With HSE06, we obtain for cubic ZrNH (F-43m, cubic) (remark: without LO-TO splitting) a highest phonon wavenumber at q = 0 (without LO–TO splitting) of 1174 cm^-1.